Simulation summary

compound  space group  theory  result
Cu3BaSe3  No. 223  r²SCAN  formation energy from the elements -0.80 eV per atom
CdCuNa2F6  No. 14  r2SCAN+U  net spin moment 0.00 Bohr magnetons per atom
(H3O)AsF6  P-1  r2SCAN+rVV10  linear pressure coefficient of E_g 44.9 meV/GPa; theoretical bandgap volume deformation potential α_V -0.83 eV; theoretical change in the smallest direct energy gap per unit volumetric strain -1.07 eV; bulk modulus of elasticity 18.4 GPa
FeCrV6  No. 65  r²SCAN  bulk modulus K 163 GPa